Task: estimate the PBEsol result for InCu2Ca (Fm-3m).
Answer: C44 26.06 GPa, orientationally averaged unscreened plasma frequency 6.415 eV, (ρλ)_avg over directions 9.916 10⁻¹⁶ Ω m², polycrystalline Poisson's ratio ν (Hill average) 0.345, longitudinal wave velocity of the polycrystalline aggregate 4.000 km s⁻¹ and shear sound speed (polycrystalline) 1.945 km s⁻¹